Computed values

At the level of a mean-field microkinetic model on optB88-vdW//rev-vdW-DF2 (worse than guessing on published processes), thermal ALD of Ir on Ir(211) from Ir(C2H4)2Cp, then O3, then H2 (doses: 10 Pa for 2 s then 100 Pa for 10 s then 100 Pa for 10 s, with 5 s purges) (remark: this model missed its lab check; every site acts as a step edge in the model; the precursor already loosens a ligand as it lands; the model has no sink for the precursor's carbon, so any that stays limits growth; self-limited growth) shows a net number of Ir atoms deposited per unit area per cycle at 200 °C of 7.9 atoms/nm² and a net number of Ir atoms deposited per unit area per cycle at 300 °C of 12 atoms/nm².